Simulation summary

r²SCAN gives tetragonal Nb2MoTc2 [P4mm, tetragonal] a formation energy of -0.31 eV per atom. r2SCAN+U predicts that triclinic Cs7Cu7O12(O2)2 [P-1, triclinic] has a bulk modulus of 21 GPa. r²SCAN predicts that the monoclinic Ac2Be2O5 (11-1) surface [C2/c, monoclinic] (another cut of the same face) has a surface energy of 1.39 J/m². HSE gives cubic TlPbF3 [Pm-3m, cubic] an assured density-of-states mass of the electrons in HSE06 of 1.81 mₑ, a least vertical distance from the electrons' band to the next, near its edge, in HSE06, up to 5 eV of 0.41 eV and a greater of the two carriers' density-of-states masses in HSE06 of 1.81 mₑ. r²SCAN gives In2MoO6 [Pbcn] a net magnetic moment of 0.00 μB per atom. r2SCAN+D4 predicts that rhombohedral Ta2Nb2C3S2 [R3m, rhombohedral] has a bulk modulus of 103 GPa. r2SCAN+rVV10 gives AgAl2SbTe2 [I-4m2] a net magnetic moment of 0.00 μB per atom. r2SCAN, for the best-conducting or the mean polarisation gives orthorhombic LiRu7N [Imm2, orthorhombic] (wavelength: 633, thickness: 10) (remark: above a zero of ε1 at 1.22 eV that is too damped to count) an energy of the lowest plasmon for the best-conducting or the mean polarisation of 10.79 eV.